Task: estimate the r2SCAN molecular dynamics result for one impact of a neutral 5 eV Cl atom on bare TiN(100) (incident along the normal, on a line that passes 1.08 Å from N at the top and 1.12 Å from Ti 0.2 Å below the top, slab at 0 K) (remark: one trajectory, not a mean).
Answer: greatest depth of the Cl (below the host's highest atom, negative above it) -1.24 Å, closest approach of the projectile to any N atom 2.19 Å, closest approach of the projectile to any Ti atom 1.80 Å, greatest recoil energy of any of the slab's Ti atoms 2.65 eV and greatest recoil energy of any of the slab's N atoms 0.54 eV